crystal & space group & case & theory & result \\
\hline
ZnY & Pm-3m & on the lattice of MgY & DFT-PBEsol & density of states within about 0.2 eV of the Fermi level 1.131 states/eV per atom; mean Fermi velocity 3.291 10⁵ m/s \\
KAlSe2 & I4/mcm & +2.4% biaxial strain in the (001) plane, other dimensions held & PBEsol+D3(BJ) & calculated band gap 3.00 eV \\